Calculated properties

## GeP (space group #166), 2D slab, 4-layer stack
HISS results
electron affinity: 4.58 eV

## CuSnSbSe3 (space group P21/m), (010) surface, 8.0 Å film
SCAN+rVV10 results
electron affinity: 4.43 eV

## InAsO₄(110) surface (space group #141), film thickness 9.7 Å
GAM results
electron affinity: 5.70 eV

## HgZnSe₂(010) surface (space group #8), film thickness 8.3 Å
HISS results
electron affinity: 4.16 eV

## CaMgP₂Se₆ (space group #146), 2D slab, 3-layer stack
DFT-LDA results
electron affinity: 4.34 eV

## CoGeO3 (space group C2/c), (001) surface, 7.4 Å film
hybrid DFT (HSE06) results
electron affinity: 4.47 eV

## Cs₂TlMnCl₆, slab model of the (110) surface, thickness t ≈ 8 Å (ordered-cell indices), Br substitution at the outermost Cl sites
hybrid DFT (HSE06) results
remark: doubtful
electron affinity: 5.63 eV

## In3Ga2As4Sb (space group Cm), (010) surface, 8.5 Å film
DFT-LDA results
electron affinity: 4.07 eV